Y3AlBr3 [Pm-3m] by r2SCAN → average volume per atom 28 Å³ per atom
PbI2 [P21/c] by r2SCAN, of the electrons alone → index of refraction 2.587, birefringence 0.146; vs experimental value: PbI2 (P-3m1): refractive index = 2.7
HfRh2Cd [Fm-3m], wavelength: 633, thickness: 10 by PBEsol, for the best-conducting or the mean polarisation (remark: above a zero of ε1 at 0.53 eV that is too damped to count) → lowest plasmon energy ħω_p (highest-conductivity or averaged polarization) 13.85 eV
NaSnS2 [R-3m] by r2SCAN → optical transmission window width above the lowest-energy plasmon 1.04 eV, width of the energy window where the principal components of Re ε differ in sign 0.37 eV, CIELAB chroma C*ab 9, CIE 1976 lightness (L*) 56, CIE a* -3, CIE 1976 colour parameter b* -8